DFT results

r2SCAN run on Hf2TeSeS2, isolated sheet, strained +1.5% along both in-plane axes finished: ionization energy = 5.97 eV
vdW-DF-cx run on P, isolated sheet finished: ionization energy = 5.02 eV